Simulation summary

Crystal	Space group	Functional	Result
Sc2MoN4	Pnma, #62	PET-MAD, harmonic, on a structure that the potential relaxed and DFT didn't	lowest optical phonon at Γ (negative if imaginary) by a learned potential 82 cm⁻¹; highest phonon at Γ without the LO shift by a learned potential 921 cm⁻¹; lowest phonon among the waves that double the cell (negative if imaginary) by a learned potential 59 cm⁻¹; most imaginary phonon (negative, or 0 if there is none) by a learned potential 0 cm⁻¹; top of the phonon spectrum by a learned potential 928 cm⁻¹; mean phonon frequency by a learned potential 405 cm⁻¹
YGeO3	C2/m, #12	PET-MAD, harmonic, on a structure that the potential relaxed and DFT didn't	lowest optical phonon at Γ (negative if imaginary) by a learned potential 101 cm⁻¹; highest phonon at Γ without the LO shift by a learned potential 782 cm⁻¹; lowest phonon among the waves that double the cell (negative if imaginary) by a learned potential 49 cm⁻¹; most imaginary phonon (negative, or 0 if there is none) by a learned potential 0 cm⁻¹; top of the phonon spectrum by a learned potential 826 cm⁻¹; mean phonon frequency by a learned potential 344 cm⁻¹
Ga2N	C222_1, #20	PET-MAD, harmonic, on a structure that the potential relaxed and DFT didn't	lowest optical phonon at Γ (negative if imaginary) by a learned potential 17 cm⁻¹; highest phonon at Γ without the LO shift by a learned potential 714 cm⁻¹; lowest phonon among the waves that double the cell (negative if imaginary) by a learned potential 8 cm⁻¹; most imaginary phonon (negative, or 0 if there is none) by a learned potential 0 cm⁻¹; top of the phonon spectrum by a learned potential 722 cm⁻¹; mean phonon frequency by a learned potential 323 cm⁻¹
Nb4Ge3	Pbam	PET-MAD, harmonic, on a structure that the potential relaxed and DFT didn't	lowest optical phonon at Γ (negative if imaginary) by a learned potential 61 cm⁻¹; highest phonon at Γ without the LO shift by a learned potential 329 cm⁻¹; lowest phonon among the waves that double the cell (negative if imaginary) by a learned potential 33 cm⁻¹; most imaginary phonon (negative, or 0 if there is none) by a learned potential 0 cm⁻¹; top of the phonon spectrum by a learned potential 329 cm⁻¹; mean phonon frequency by a learned potential 182 cm⁻¹
BaCu3SbO5	P2/m	PET-MAD, harmonic, on a structure that the potential relaxed and DFT didn't	lowest optical phonon at Γ (negative if imaginary) by a learned potential 24 cm⁻¹; highest phonon at Γ without the LO shift by a learned potential 727 cm⁻¹; lowest phonon among the waves that double the cell (negative if imaginary) by a learned potential -32 cm⁻¹; most imaginary phonon (negative, or 0 if there is none) by a learned potential -32 cm⁻¹; top of the phonon spectrum by a learned potential 783 cm⁻¹
MoNi2Si2	P2_1/c, #14	PET-MAD, harmonic, on a structure that the potential relaxed and DFT didn't	lowest optical phonon at Γ (negative if imaginary) by a learned potential 103 cm⁻¹; highest phonon at Γ without the LO shift by a learned potential 458 cm⁻¹; lowest phonon among the waves that double the cell (negative if imaginary) by a learned potential 63 cm⁻¹; most imaginary phonon (negative, or 0 if there is none) by a learned potential 0 cm⁻¹; top of the phonon spectrum by a learned potential 459 cm⁻¹; mean phonon frequency by a learned potential 250 cm⁻¹
SnMo3SiN5	P-1, #2	PET-MAD, harmonic, on a structure that the potential relaxed and DFT didn't	lowest optical phonon at Γ (negative if imaginary) by a learned potential 4 cm⁻¹; highest phonon at Γ without the LO shift by a learned potential 963 cm⁻¹; lowest phonon among the waves that double the cell (negative if imaginary) by a learned potential 2 cm⁻¹; most imaginary phonon (negative, or 0 if there is none) by a learned potential 0 cm⁻¹; top of the phonon spectrum by a learned potential 1004 cm⁻¹; mean phonon frequency by a learned potential 412 cm⁻¹
Be3In2O4	Cmm2, #35	PET-MAD, harmonic, on a structure that the potential relaxed and DFT didn't	lowest optical phonon at Γ (negative if imaginary) by a learned potential -6 cm⁻¹; highest phonon at Γ without the LO shift by a learned potential 1030 cm⁻¹; lowest phonon among the waves that double the cell (negative if imaginary) by a learned potential -30 cm⁻¹; most imaginary phonon (negative, or 0 if there is none) by a learned potential -30 cm⁻¹; top of the phonon spectrum by a learned potential 1034 cm⁻¹
ScMoSbO6	P21212	PET-MAD, harmonic, on a structure that the potential relaxed and DFT didn't	lowest optical phonon at Γ (negative if imaginary) by a learned potential 28 cm⁻¹; highest phonon at Γ without the LO shift by a learned potential 933 cm⁻¹; lowest phonon among the waves that double the cell (negative if imaginary) by a learned potential -22 cm⁻¹; most imaginary phonon (negative, or 0 if there is none) by a learned potential -22 cm⁻¹; top of the phonon spectrum by a learned potential 937 cm⁻¹
AlSiNSeF2	Cc	PET-MAD, harmonic, on a structure that the potential relaxed and DFT didn't	lowest optical phonon at Γ (negative if imaginary) by a learned potential 33 cm⁻¹; highest phonon at Γ without the LO shift by a learned potential 978 cm⁻¹; lowest phonon among the waves that double the cell (negative if imaginary) by a learned potential 9 cm⁻¹; most imaginary phonon (negative, or 0 if there is none) by a learned potential 0 cm⁻¹; mean phonon frequency by a learned potential 392 cm⁻¹; ratio of the lowest phonon gap's upper edge to its lower (1 if there is no gap) by a learned potential 1.26
Ba2O(O2)	I4_1/amd, #141	PET-MAD, harmonic, on a structure that the potential relaxed and DFT didn't	lowest optical phonon at Γ (negative if imaginary) by a learned potential 66 cm⁻¹; highest phonon at Γ without the LO shift by a learned potential 928 cm⁻¹; lowest phonon among the waves that double the cell (negative if imaginary) by a learned potential 49 cm⁻¹; most imaginary phonon (negative, or 0 if there is none) by a learned potential 0 cm⁻¹; top of the phonon spectrum by a learned potential 940 cm⁻¹; mean phonon frequency by a learned potential 221 cm⁻¹
BaCrHfO6	P-1, #2	PET-MAD, harmonic, on a structure that the potential relaxed and DFT didn't	lowest optical phonon at Γ (negative if imaginary) by a learned potential 17 cm⁻¹; highest phonon at Γ without the LO shift by a learned potential 963 cm⁻¹; lowest phonon among the waves that double the cell (negative if imaginary) by a learned potential 8 cm⁻¹; most imaginary phonon (negative, or 0 if there is none) by a learned potential 0 cm⁻¹; top of the phonon spectrum by a learned potential 980 cm⁻¹; mean phonon frequency by a learned potential 364 cm⁻¹
Bi2ZnZrO6	Cc	PET-MAD, harmonic, on a structure that the potential relaxed and DFT didn't	lowest optical phonon at Γ (negative if imaginary) by a learned potential 54 cm⁻¹; highest phonon at Γ without the LO shift by a learned potential 641 cm⁻¹; lowest phonon among the waves that double the cell (negative if imaginary) by a learned potential 49 cm⁻¹; most imaginary phonon (negative, or 0 if there is none) by a learned potential 0 cm⁻¹; top of the phonon spectrum by a learned potential 654 cm⁻¹; mean phonon frequency by a learned potential 290 cm⁻¹
LaTiAg6	Pmm2	PET-MAD, harmonic, on a structure that the potential relaxed and DFT didn't	lowest optical phonon at Γ (negative if imaginary) by a learned potential -15 cm⁻¹; highest phonon at Γ without the LO shift by a learned potential 287 cm⁻¹; lowest phonon among the waves that double the cell (negative if imaginary) by a learned potential -16 cm⁻¹; most imaginary phonon (negative, or 0 if there is none) by a learned potential -16 cm⁻¹; top of the phonon spectrum by a learned potential 287 cm⁻¹
LaCo2F7	P2_1, #4	PET-OMat, harmonic, on a structure that the potential relaxed and DFT didn't	lowest optical phonon at Γ (negative if imaginary) by a learned potential 26 cm⁻¹; highest phonon at Γ without the LO shift by a learned potential 488 cm⁻¹; lowest phonon among the waves that double the cell (negative if imaginary) by a learned potential 13 cm⁻¹; most imaginary phonon (negative, or 0 if there is none) by a learned potential 0 cm⁻¹; top of the phonon spectrum by a learned potential 498 cm⁻¹; mean phonon frequency by a learned potential 237 cm⁻¹
Ga7Ge2	P-1, #2	PET-MAD, harmonic, on a structure that the potential relaxed and DFT didn't	lowest optical phonon at Γ (negative if imaginary) by a learned potential 23 cm⁻¹; highest phonon at Γ without the LO shift by a learned potential 308 cm⁻¹; lowest phonon among the waves that double the cell (negative if imaginary) by a learned potential 12 cm⁻¹; most imaginary phonon (negative, or 0 if there is none) by a learned potential 0 cm⁻¹; top of the phonon spectrum by a learned potential 308 cm⁻¹; mean phonon frequency by a learned potential 143 cm⁻¹
YFeSc2O6	Pc, #7	PET-OMat, harmonic, on a structure that the potential relaxed and DFT didn't	lowest optical phonon at Γ (negative if imaginary) by a learned potential 45 cm⁻¹; highest phonon at Γ without the LO shift by a learned potential 676 cm⁻¹; lowest phonon among the waves that double the cell (negative if imaginary) by a learned potential 22 cm⁻¹; most imaginary phonon (negative, or 0 if there is none) by a learned potential 0 cm⁻¹; top of the phonon spectrum by a learned potential 696 cm⁻¹; mean phonon frequency by a learned potential 334 cm⁻¹
TiAsO3	C2, #5	PET-MAD, harmonic, on a structure that the potential relaxed and DFT didn't	lowest optical phonon at Γ (negative if imaginary) by a learned potential 7 cm⁻¹; highest phonon at Γ without the LO shift by a learned potential 864 cm⁻¹; lowest phonon among the waves that double the cell (negative if imaginary) by a learned potential -23 cm⁻¹; most imaginary phonon (negative, or 0 if there is none) by a learned potential -23 cm⁻¹; top of the phonon spectrum by a learned potential 864 cm⁻¹
CoSbO2(PO4)	P-1, #2	PET-OMat, harmonic, on a structure that the potential relaxed and DFT didn't	lowest optical phonon at Γ (negative if imaginary) by a learned potential 76 cm⁻¹; highest phonon at Γ without the LO shift by a learned potential 1122 cm⁻¹; lowest phonon among the waves that double the cell (negative if imaginary) by a learned potential 45 cm⁻¹; most imaginary phonon (negative, or 0 if there is none) by a learned potential 0 cm⁻¹; top of the phonon spectrum by a learned potential 1189 cm⁻¹; mean phonon frequency by a learned potential 426 cm⁻¹
LuIrO4	Pnnm, #58	PET-OMat, harmonic, on a structure that the potential relaxed and DFT didn't	lowest optical phonon at Γ (negative if imaginary) by a learned potential 67 cm⁻¹; highest phonon at Γ without the LO shift by a learned potential 670 cm⁻¹; lowest phonon among the waves that double the cell (negative if imaginary) by a learned potential 36 cm⁻¹; most imaginary phonon (negative, or 0 if there is none) by a learned potential 0 cm⁻¹; top of the phonon spectrum by a learned potential 671 cm⁻¹; mean phonon frequency by a learned potential 341 cm⁻¹
Zn2Sc2O5	Pc	PET-MAD, harmonic, on a structure that the potential relaxed and DFT didn't	lowest optical phonon at Γ (negative if imaginary) by a learned potential 39 cm⁻¹; highest phonon at Γ without the LO shift by a learned potential 680 cm⁻¹; lowest phonon among the waves that double the cell (negative if imaginary) by a learned potential 18 cm⁻¹; most imaginary phonon (negative, or 0 if there is none) by a learned potential 0 cm⁻¹; top of the phonon spectrum by a learned potential 715 cm⁻¹; mean phonon frequency by a learned potential 344 cm⁻¹
CaLaO2	P-3m1, #164	PET-MAD, harmonic, on a structure that the potential relaxed and DFT didn't	lowest optical phonon at Γ (negative if imaginary) by a learned potential 12 cm⁻¹; highest phonon at Γ without the LO shift by a learned potential 541 cm⁻¹; lowest phonon among the waves that double the cell (negative if imaginary) by a learned potential 5 cm⁻¹; most imaginary phonon (negative, or 0 if there is none) by a learned potential 0 cm⁻¹; top of the phonon spectrum by a learned potential 541 cm⁻¹; mean phonon frequency by a learned potential 244 cm⁻¹
Sc3InN4	P4/nmm, #129	PET-MAD, harmonic, on a structure that the potential relaxed and DFT didn't	lowest optical phonon at Γ (negative if imaginary) by a learned potential 19 cm⁻¹; highest phonon at Γ without the LO shift by a learned potential 626 cm⁻¹; lowest phonon among the waves that double the cell (negative if imaginary) by a learned potential 9 cm⁻¹; most imaginary phonon (negative, or 0 if there is none) by a learned potential 0 cm⁻¹; top of the phonon spectrum by a learned potential 640 cm⁻¹; mean phonon frequency by a learned potential 352 cm⁻¹
barium dimolybdate (BaMo2O7)	Cmc2_1, #36	a learned potential, harmonic, on a structure that the potential relaxed and DFT didn't	lowest optical phonon at Γ (negative if imaginary) by a learned potential 26 cm⁻¹; highest phonon at Γ without the LO shift by a learned potential 963 cm⁻¹; lowest phonon among the waves that double the cell (negative if imaginary) by a learned potential 7 cm⁻¹; most imaginary phonon (negative, or 0 if there is none) by a learned potential 0 cm⁻¹; top of the phonon spectrum by a learned potential 981 cm⁻¹; mean phonon frequency by a learned potential 374 cm⁻¹
Li5N	C2/c, #15	PET-MAD, harmonic, on a structure that the potential relaxed and DFT didn't	lowest optical phonon at Γ (negative if imaginary) by a learned potential 120 cm⁻¹; highest phonon at Γ without the LO shift by a learned potential 611 cm⁻¹; lowest phonon among the waves that double the cell (negative if imaginary) by a learned potential 69 cm⁻¹; most imaginary phonon (negative, or 0 if there is none) by a learned potential 0 cm⁻¹; top of the phonon spectrum by a learned potential 611 cm⁻¹; mean phonon frequency by a learned potential 343 cm⁻¹
Si2Bi2Se	P2/m	PET-MAD, harmonic, on a structure that the potential relaxed and DFT didn't	lowest optical phonon at Γ (negative if imaginary) by a learned potential 4 cm⁻¹; highest phonon at Γ without the LO shift by a learned potential 517 cm⁻¹; lowest phonon among the waves that double the cell (negative if imaginary) by a learned potential 2 cm⁻¹; most imaginary phonon (negative, or 0 if there is none) by a learned potential 0 cm⁻¹; top of the phonon spectrum by a learned potential 517 cm⁻¹; mean phonon frequency by a learned potential 182 cm⁻¹
Ni2TeS2	P3, #143	PET-OMat, harmonic, on a structure that the potential relaxed and DFT didn't	lowest optical phonon at Γ (negative if imaginary) by a learned potential 14 cm⁻¹; highest phonon at Γ without the LO shift by a learned potential 400 cm⁻¹; lowest phonon among the waves that double the cell (negative if imaginary) by a learned potential 8 cm⁻¹; most imaginary phonon (negative, or 0 if there is none) by a learned potential 0 cm⁻¹; top of the phonon spectrum by a learned potential 408 cm⁻¹; mean phonon frequency by a learned potential 209 cm⁻¹
BaV3NS4	Pmmn, #59	PET-OMat, harmonic, on a structure that the potential relaxed and DFT didn't	lowest optical phonon at Γ (negative if imaginary) by a learned potential 45 cm⁻¹; highest phonon at Γ without the LO shift by a learned potential 725 cm⁻¹; lowest phonon among the waves that double the cell (negative if imaginary) by a learned potential 30 cm⁻¹; most imaginary phonon (negative, or 0 if there is none) by a learned potential 0 cm⁻¹; top of the phonon spectrum by a learned potential 742 cm⁻¹; mean phonon frequency by a learned potential 239 cm⁻¹
Cu2CSe3	P1	PET-MAD, harmonic, on a structure that the potential relaxed and DFT didn't	lowest optical phonon at Γ (negative if imaginary) by a learned potential 5 cm⁻¹; highest phonon at Γ without the LO shift by a learned potential 1751 cm⁻¹; lowest phonon among the waves that double the cell (negative if imaginary) by a learned potential 2 cm⁻¹; most imaginary phonon (negative, or 0 if there is none) by a learned potential 0 cm⁻¹; top of the phonon spectrum by a learned potential 1791 cm⁻¹; mean phonon frequency by a learned potential 275 cm⁻¹
Sc2ZrO5	Cmcm, #63	PET-MAD, harmonic, on a structure that the potential relaxed and DFT didn't	lowest optical phonon at Γ (negative if imaginary) by a learned potential 114 cm⁻¹; highest phonon at Γ without the LO shift by a learned potential 730 cm⁻¹; lowest phonon among the waves that double the cell (negative if imaginary) by a learned potential 57 cm⁻¹; most imaginary phonon (negative, or 0 if there is none) by a learned potential 0 cm⁻¹; top of the phonon spectrum by a learned potential 799 cm⁻¹; mean phonon frequency by a learned potential 366 cm⁻¹
bismuth oxide (Bi2O3)	P2_12_12_1, #19	a learned potential, harmonic, on a structure that the potential relaxed and DFT didn't	lowest optical phonon at Γ (negative if imaginary) by a learned potential 26 cm⁻¹; highest phonon at Γ without the LO shift by a learned potential 599 cm⁻¹; lowest phonon among the waves that double the cell (negative if imaginary) by a learned potential 16 cm⁻¹; most imaginary phonon (negative, or 0 if there is none) by a learned potential 0 cm⁻¹; top of the phonon spectrum by a learned potential 626 cm⁻¹; mean phonon frequency by a learned potential 235 cm⁻¹
TcNiSi2	Ibam, #72	PET-MAD, harmonic, on a structure that the potential relaxed and DFT didn't	lowest optical phonon at Γ (negative if imaginary) by a learned potential 63 cm⁻¹; highest phonon at Γ without the LO shift by a learned potential 433 cm⁻¹; lowest phonon among the waves that double the cell (negative if imaginary) by a learned potential 36 cm⁻¹; most imaginary phonon (negative, or 0 if there is none) by a learned potential 0 cm⁻¹; top of the phonon spectrum by a learned potential 455 cm⁻¹; mean phonon frequency by a learned potential 256 cm⁻¹